Q: What does r2SCAN+rVV10 give for Rb2NaOBr in P4/mmm?
A: The electron effective mass is 0.38 electron masses.

Q: What does r2SCAN+rVV10 give for HfKCsS3 in #15?
A: The electron effective mass is 1.80 electron masses.

Task: estimate the r2SCAN+rVV10 result for GaCd2AgSe4 in #121.
Answer: electron effective mass 0.11 electron masses

Q: What does r²SCAN give for cesium lanthanum double tungstate in #15?
A: The electron effective mass is 3.90 electron masses.

Q: What does r²SCAN give for ThNd2S5 in #62?
A: The electron effective mass is 0.70 electron masses.

Q: What does r²SCAN give for BaSrRu2O8 in R-3?
A: The electron effective mass is 16.00 electron masses.

Q: What does r2SCAN+rVV10 give for ZnAgRbSe2 in #67?
A: The electron effective mass is 0.28 electron masses.

Q: What does r2SCAN+U give for manganese(II) hydrogen sulfate in #14?
A: The electron effective mass is 0.58 electron masses.

Q: What does r2SCAN+U give for barium cobalt orthosilicate in #173?
A: The electron effective mass is 0.67 electron masses.

Q: What does r²SCAN give for Rb3Eu(PO4)2 in P-3m1?
A: The electron effective mass is 10.00 electron masses.

Q: What does r2SCAN+rVV10 give for DyNd2Tl3Te6 in #12?
A: The electron effective mass is 0.60 electron masses.

Task: estimate the r2SCAN+rVV10 result for Hg2CaCl6 in #2.
Answer: electron effective mass 0.61 electron masses

Q: What does r2SCAN+U give for SnMn4O8 in #12?
A: The electron effective mass is 2.30 electron masses.

Q: What does r²SCAN give for KCsF3 in #11?
A: The electron effective mass is 47.00 electron masses.

Q: What does r2SCAN+rVV10 give for C22H24Er2O16 in #2?
A: The electron effective mass is 26.00 electron masses.

Q: What does r2SCAN+rVV10 give for Nb2Se9 in #2?
A: The electron effective mass is 1.30 electron masses.